Simulation summary

| compound | space group | theory | remark | result |
|---|---|---|---|---|
| chalcopyrite MgGeAs₂ | - | DFT-PBEsol | - | volume 24.7 Å^3/atom |
| TiPdNi4 | F-43m | EAM (force field) | - | lowest optical-branch frequency at the BZ center (negative for an imaginary mode) 73.69 cm^-1 |
| Y2MnNi4P3 | P-4m2 | MS1 | - | density of states N(E) averaged over approximately EF ± 0.2 eV 0.551 states/eV per atom; DOS spin polarization near EF -1.70 %; largest atomic spin magnetic moment 3.470 Bohr magnetons |
| lanthanum tin selenide (La₄SnSe₃) | I4/mmm | PET-OMat-S (machine-learned potential) | without LO-TO splitting | ω_max(Γ) 169 cm^-1 |